{"formula": "SnPtSe4", "sg": "P-3m1", "case": "biaxially strained by +1.5% in the (0001) plane", "xc": "rVV10", "out-of-plane strain ε_⊥ for the (0001) orientation [%]": -2.437}
{"formula": "SrAg2ZrSn2", "sg": "R3m", "case": "biaxially strained by -0.8% in the (0001) plane", "xc": "PBEsol", "out-of-plane strain ε_⊥ for the (0001) orientation [%]": 0.851}
{"formula": "Mg2SiGeO6", "sg": "R3", "case": "biaxially strained by +1% in the (0001) plane", "xc": "LDA", "out-of-plane strain ε_⊥ for the (0001) orientation [%]": -0.543}
{"formula": "BaGeF6", "sg": "R-3m", "case": "biaxially strained by +2.4% in the (0001) plane", "xc": "PBE", "out-of-plane strain ε_⊥ for the (0001) orientation [%]": -1.180}
{"formula": "ScGe2SbTe5", "sg": "P3m1", "case": "+1% biaxial strain in the (0001) plane", "xc": "rev-vdW-DF2", "out-of-plane strain ε_⊥ for the (0001) orientation [%]": -0.801}
{"formula": "hcp Cu", "sg": "P63/mmc", "case": "+0.8% biaxial strain in the (0001) plane", "xc": "PBEsol", "out-of-plane strain ε_⊥ for the (0001) orientation [%]": -0.529}
{"formula": "MgZnO2", "sg": "P3m1", "case": "biaxially strained by -0.8% in the (0001) plane", "xc": "PBE", "out-of-plane strain ε_⊥ for the (0001) orientation [%]": 0.802}
{"formula": "Pb6O", "sg": "P-31c", "case": "-2% biaxial strain in the (0001) plane", "xc": "PBEsol", "out-of-plane strain ε_⊥ for the (0001) orientation [%]": 2.830}
{"formula": "Cd2SeTe", "sg": "R-3m", "case": "biaxially strained by +2.4% in the (0001) plane", "xc": "PBEsol", "out-of-plane strain ε_⊥ for the (0001) orientation [%]": -2.639}
{"formula": "Ga4Al2N5P", "sg": "P3m1", "case": "biaxially strained by +2.4% in the (0001) plane", "xc": "PBE", "out-of-plane strain ε_⊥ for the (0001) orientation [%]": -1.228}
{"formula": "In3GaAs4", "sg": "R3m", "case": "biaxially strained by +1.6% in the (0001) plane", "xc": "r2SCAN", "out-of-plane strain ε_⊥ for the (0001) orientation [%]": -0.866}
{"formula": "HgZnSe2", "sg": "P3m1", "case": "+1% biaxial strain in the (0001) plane", "xc": "r2SCAN", "out-of-plane strain ε_⊥ for the (0001) orientation [%]": -0.747}
{"formula": "WC-type TaN", "case": "biaxially strained by -1.5% in the (0001) plane", "xc": "PBEsol", "out-of-plane strain ε_⊥ for the (0001) orientation [%]": 0.590}
{"formula": "GaAlAsSb", "sg": "R3m", "case": "biaxially strained by -0.8% in the (0001) plane", "xc": "PBE", "out-of-plane strain ε_⊥ for the (0001) orientation [%]": 0.393}
{"formula": "Ga3Al2Sb3Bi2", "sg": "R3m", "case": "biaxially strained by +2% in the (0001) plane", "xc": "PBEsol", "out-of-plane strain ε_⊥ for the (0001) orientation [%]": -1.049}
{"formula": "V2CO", "sg": "R-3m", "case": "biaxially strained by -4.5% in the (0001) plane", "xc": "PBEsol", "out-of-plane strain ε_⊥ for the (0001) orientation [%]": 3.793}
{"formula": "AgCuCl2", "sg": "P3m1", "case": "biaxially strained by -2.4% in the (0001) plane", "xc": "PBE", "out-of-plane strain ε_⊥ for the (0001) orientation [%]": 2.415}
{"formula": "ScZnAlO4", "sg": "R3m", "case": "-3.6% biaxial strain in the (0001) plane", "xc": "PBEsol", "out-of-plane strain ε_⊥ for the (0001) orientation [%]": 3.035}
{"formula": "Ti2PbC MAX phase", "case": "biaxially strained by +1.5% in the (0001) plane", "xc": "PBEsol", "out-of-plane strain ε_⊥ for the (0001) orientation [%]": -0.757}
{"formula": "NbW3S8", "sg": "P-6m2", "case": "+1.2% biaxial strain in the (0001) plane", "xc": "PBE+D3(BJ)", "out-of-plane strain ε_⊥ for the (0001) orientation [%]": -0.331}
{"formula": "ScAlN2", "sg": "P3m1", "case": "biaxially strained by -1.5% in the (0001) plane", "xc": "PBE", "out-of-plane strain ε_⊥ for the (0001) orientation [%]": 1.723}
{"formula": "In6P2As3Sb", "sg": "P3m1", "case": "+1% biaxial strain in the (0001) plane", "xc": "r2SCAN", "out-of-plane strain ε_⊥ for the (0001) orientation [%]": -0.978}
{"formula": "Zr5C2N3", "sg": "R-3m", "case": "biaxially strained by -2.25% in the (0001) plane", "xc": "PBE", "out-of-plane strain ε_⊥ for the (0001) orientation [%]": 1.451}
{"formula": "4H-SiC", "case": "biaxially strained by +0.75% in the (0001) plane", "xc": "LDA", "out-of-plane strain ε_⊥ for the (0001) orientation [%]": -0.155}
{"formula": "GeSiCSn", "sg": "P3m1", "case": "biaxially strained by +1.6% in the (0001) plane", "xc": "PBE", "out-of-plane strain ε_⊥ for the (0001) orientation [%]": -0.475}
{"formula": "MgCdSn2O6", "sg": "R3", "case": "+0.5% biaxial strain in the (0001) plane", "xc": "PBEsol", "out-of-plane strain ε_⊥ for the (0001) orientation [%]": -0.444}
{"formula": "SnSi4C5", "sg": "R3m", "case": "biaxially strained by +1.5% in the (0001) plane", "xc": "PBEsol", "out-of-plane strain ε_⊥ for the (0001) orientation [%]": -0.358}
{"formula": "MoAlGe", "sg": "P3212", "case": "+1.2% biaxial strain in the (0001) plane", "xc": "PBEsol", "out-of-plane strain ε_⊥ for the (0001) orientation [%]": -0.506}
{"formula": "MoCo", "sg": "R-3m", "case": "biaxially strained by +0.75% in the (0001) plane", "xc": "PBE", "out-of-plane strain ε_⊥ for the (0001) orientation [%]": -0.394}
{"formula": "CoAl", "sg": "R-3m", "case": "-1% biaxial strain in the (0001) plane", "xc": "PBEsol", "out-of-plane strain ε_⊥ for the (0001) orientation [%]": 0.525}
{"formula": "gamma-GaSe", "case": "biaxially strained by +3% in the (0001) plane", "xc": "PBE+D3(BJ)", "out-of-plane strain ε_⊥ for the (0001) orientation [%]": -2.098}
{"formula": "WMoS4", "sg": "P-6m2", "case": "biaxially strained by -1.5% in the (0001) plane", "xc": "PBE+D3(BJ)", "out-of-plane strain ε_⊥ for the (0001) orientation [%]": 0.514}